crystal & space group & case & theory & energy of substitution [eV] \\
\hline
AuIn$_3$SnSb & Pmm2, no. 25 & point defect Ge$_\text{Sn}$, on 1 of 4 sublattice sites & r2SCAN & 0.18 \\
fcc nickel & - & point defect Ga$_\text{Ni}$, on 1 of 27 sublattice sites & LDA & -1.23 \\
Ba4Au2AsP & P2/m & Te substituting for P, 1 in 4 & r²SCAN+D3(BJ) & -1.35 \\
Cu5In & P-62m & Pb substituting for In, 1 in 6 & PBEsol & 1.00 \\